1. TiCo2Se3 in P21/m, neutral Ti vacancy, 24-atom cell, from the pure elements: SevenNet-l3i5 (machine-learned potential) (remark: doubtful: it includes the strain energy of another functional's geometry) formation energy 3.2 eV
2. (010)-oriented SZr₃ surface in Cmcm, 5.0-Å-thick slab: hybrid DFT (HSE06) vacuum work function 3.9 eV
3. Pt (platinum), thin (111)-oriented layer, thickness ≈ 9 Å, Ni substituted for the outermost Pt: DFT (LDA) vacuum work function 5.2 eV
4. Co₃Pt₃TiW in P4̄m2: MACE-MPA-0 (machine-learned potential) volume 14 Å3/atom
5. fluorite-type PtSn₂ in Fm3̄m, Mg at the Sn position, 1 out of 16: MACE-MPA-0 (machine-learned potential) substitutional energy -0.9 eV
6. PScTi in P4/nmm: hybrid DFT (HSE06) density of states within about 0.4 eV of the Fermi energy 0.588 states/eV per atom
7. (001)-oriented Ba₂Cu₄Zn₅ surface in C2/m, 12.4-Å-thick slab: DFT (r2SCAN) γ_surf 0.8 J m⁻²
8. (001)-oriented Au₃Hf₂ surface in P4/nmm, 14.9-Å-thick slab: hybrid DFT (HSE06) vacuum work function 4.0 eV
9. Ga₂NiRh₃ in P3̄m1: DFT (PBEsol) total magnetic moment per atom 0.1 μB per atom
10. (110)-oriented Cr₅W surface in C2/m, 11.0-Å-thick slab: optPBE-vdW vacuum work function 4.3 eV
11. Cd₃Mg₃SSe₅ in Cm: HLE17 effective mass of electrons 0.23 m_0
12. (101̄0)-oriented Ag₆Ca₂Zn surface in P3̄m1, 10.1-Å-thick slab: DFT (r2SCAN) vacuum work function 3.3 eV